| Compound | Case | Functional | Remark | Result |
|---|---|---|---|---|
| BMe3 adsorbed on Si(100)-(2×1), with one H on each dimer atom | coverage 0.85 per nm², intact | r2SCAN+rVV10 | - | deformation energy of the surface 0.00 eV; deformation energy of the adsorbate 0.00 eV; interaction energy of the deformed adsorbate and surface -0.28 eV; nonlocal dispersion term of the adsorption energy -0.22 eV |
| low-density non-crystalline InGaZnO₄ (mass density 4.75 g/cm³) | O atom (bonded to 2 In and 1 Zn; 2.67 Å from the defect) at interstitial H (charge -1; as a hydroxyl; nearest metals Zn at 2.6 Å, In at 2.7 Å, Ga at 2.7 Å, Zn at 2.8 Å and Ga at 2.9 Å) | DFT-r2SCAN | not checked against measurements; a learned potential made the glass; metals trap two of the electrons, and in HSE06 such forms are almost never as stable as charge +1; includes a lasting rearrangement of the glass; without the cell's charged background, about 0.2 eV higher per unit of positive charge; with the core hole its sign may differ | initial-state O 1s binding-energy shift (relative to its element's mean in the defect-free film) -0.52 eV; initial-state O 1s binding-energy shift (relative to the same atom without the defect) -0.10 eV |
| 4H-silicon carbide | Li_C, on the 2a site with 4 Si neighbours at a mean 1.89 Å, with the pure elements as reservoirs | DFT-HSE06 | not checked against measurements | formation energy with Fermi level at valence band top (charge -1) 8.68 eV |
| amorphous HfO2 with 6.7 OH per nm² | reaction O-H* + HfCp(NMe2)3 → O-Hf(C5H5)(NMe2)2* + HNMe2 (HfCp(NMe2)3 = (cyclopentadienyl)tris(dimethylamido)hafnium) at a full inhibitor layer of trichloro(propyl)silane (bound by Si(nPr)Cl3 + H* → SiC3H7Cl2* + HCl; 2.5 per nm²), less one molecule per cell,, 1.19 nm² cell | r2SCAN+rVV10 | not checked against measurements; a surface atom is drawn up, over an unknown barrier; from a constrained structure, not a true saddle; one patch of a glass that a learned potential made; the top may be a constrained point on the way into the layer | transition-state energy (relative to the separated reactants) 0.44 eV; shift of the transition-state energy by the inhibitor (inhibited less uninhibited surface, each at its best site) 2.17 eV |
| amorphous SiO2 with 4.1 OH per nm² | tricarbonyl(trimethylenemethane)ruthenium adsorbed on a full inhibitor layer of (dimethylamino)trimethylsilane (bound by SiMe3(NMe2) + H* → SiC3H9* + C2H7N; 2.8 per nm²), less one molecule per cell,, 1.45 nm² cell, gas at 10 Pa | transition-state theory on HSE06-D3(BJ)//r2SCAN+rVV10 | not checked against measurements; one patch of a glass that a learned potential made; the slab has a lower form; with estimated vibrations | log10 of the equilibrium fractional coverage by the intact molecule, ignoring reactions (250 °C) -8.3 |
| reactant complex (RC) of the protolysis Al(CH₃)₃(g) + H₂O₂(g) → Al(CH₃)₂(OOH)(g) + CH₄(g) | singlet | ωB97M-V//ωB97X-D3(BJ) | not checked against measurements | enthalpy at 298 K relative to the separated reactants -64.0 kJ/mol |
| polar orthorhombic (Pca21) Hf₀.₅Zr₀.₅O₂ with Ga on 6.25% of the cation sites and compensating vacancies on 1.56% of the O sites | (111) film at 0% biaxial strain, one quasi-random Hf15Zr15Ga2O63 cell, uniform polarization reversal with oxygen crossing the cation planes, through Pbcm | DFT (LDA) | the same calculation in r2SCAN+rVV10 missed its lab check; real films switch at far lower fields | intrinsic coercive field from the path's steepest slope (forward) 16.9 MV/cm; intrinsic coercive field from the path's steepest slope (backward) 16.7 MV/cm |
| surface reaction WF₂* + H* → WF* + HF* on the Si-terminated (112) surface of tetragonal WSi₂ | - | rev-vdW-DF2 | this method puts whole depositions too far uphill | reaction energy (each species adsorbed separately) 0.78 eV |